First-principles data

MgSrSi3 (I-4m2), using the SrMgAl3 cell parameters
functional: rSCAN
density of states N(E) averaged over approximately EF ± 0.2 eV: 0.264 states/eV per atom

HgBa2O2Br2 (C2/m), ε_[001] = +1.2%, uniaxial
functional: r2SCAN+D4
volume per atom: 26.4 Å³/atom

Ca2KRbP2 (P4mm), using the RbKCa2As2 cell parameters
functional: TPSSh
calculated electronic band gap: 1.98 eV

Ba2ScNaO4 (P4/mmm)
functional: MACE-MPA-0 (machine-learned potential)
formation energy per atom: -2.66 eV/atom